DFT results

Ir4 La2 Si3 Zn1 (P-4m2) / r²SCAN / formation energy: -1.00 eV per atom
Li2Ba2CeO5 (C2/m) / r²SCAN / formation energy: -2.87 eV per atom